{"formula": "alpha-quartz GeO2", "sg": "P3121", "case": "Zr migration by the interstitial mechanism, path: the lowest for long-range travel along one line, charge +2", "xc": "r²SCAN", "remark": "not checked against measurements", "migration barrier at a hydrostatic volumetric strain of -1.5% [eV]": 2.154, "migration barrier at a hydrostatic volumetric strain of +1.5% [eV]": 2.158, "migration barrier Em (ε_biaxial = -2%, (001) plane) [eV]": 2.033, "migration barrier Em (ε_biaxial = +2%, (001) plane) [eV]": 2.218, "migration energy at -1% strain under uniaxial stress along [100], most favorable orientation [eV]": 2.142, "migration energy at +1% strain under uniaxial stress along [100], most favorable orientation [eV]": 2.189}
{"formula": "CaF2", "sg": "Fm-3m, No. 225", "case": "aluminum–vacancy pair moving on the calcium sublattice, path: the lowest for long-range travel, charge -1", "xc": "r²SCAN", "remark": "a rival form or path lies close; not checked against measurements", "migration barrier at a hydrostatic volumetric strain of -1.5% [eV]": 1.606, "migration barrier at a hydrostatic volumetric strain of +1.5% [eV]": 1.508, "diffusion barrier with -2% equibiaxial strain applied in the (001) plane (most favourable orientation) [eV]": 1.436, "diffusion barrier with +2% equibiaxial strain applied in the (001) plane (most favourable orientation) [eV]": 1.347, "migration energy at -1% strain under uniaxial stress along [110], most favorable orientation [eV]": 1.463, "migration energy at +1% strain under uniaxial stress along [110], most favorable orientation [eV]": 1.495}
{"formula": "c-BN", "case": "iron–vacancy pair moving on the boron sublattice, path: the lowest for long-range travel, charge -3", "xc": "r²SCAN", "remark": "not checked against measurements", "migration barrier at a hydrostatic volumetric strain of -1.5% [eV]": 4.623, "migration barrier at a hydrostatic volumetric strain of +1.5% [eV]": 4.485, "diffusion barrier with -2% equibiaxial strain applied in the (001) plane (most favourable orientation) [eV]": 4.295, "diffusion barrier with +2% equibiaxial strain applied in the (001) plane (most favourable orientation) [eV]": 4.138, "migration energy at -1% strain under uniaxial stress along [110], most favorable orientation [eV]": 4.570, "migration energy at +1% strain under uniaxial stress along [110], most favorable orientation [eV]": 4.428}
{"formula": "sphalerite (ZnS)", "case": "platinum diffusing interstitially, path: the lowest for long-range travel, charge 0", "xc": "r²SCAN", "remark": "not checked against measurements", "migration barrier at a hydrostatic volumetric strain of -1.5% [eV]": 1.046, "migration barrier at a hydrostatic volumetric strain of +1.5% [eV]": 1.098, "diffusion barrier with -2% equibiaxial strain applied in the (001) plane (most favourable orientation) [eV]": 1.182, "diffusion barrier with +2% equibiaxial strain applied in the (001) plane (most favourable orientation) [eV]": 1.145, "migration energy at -1% strain under uniaxial stress along [110], most favorable orientation [eV]": 1.070, "migration energy at +1% strain under uniaxial stress along [110], most favorable orientation [eV]": 1.044}